First-principles data

Hf3Pd2NiGaAl2, (010) film, about 12 Å thick ({10-10} on the underlying hexagonal axes), with Cu for the outermost Pd by HSE06 hybrid DFT => computed band gap 0.0 eV
(101̄1)-oriented Mg₄Au₂Sn surface in R3̄m, 11.9 Å thick by r2SCAN+SOC => computed band gap 0.0 eV
In2Ga2N3As in R3m, (11-20) surface, 7.1 Å film by r2SCAN+D3(BJ)-ATM => computed band gap 0.6 eV
HfZrTa₂Si₂, (100) thin film, roughly 8 Å in thickness, outermost Ta sites occupied by Mo by HSE06 hybrid DFT => computed band gap 0.0 eV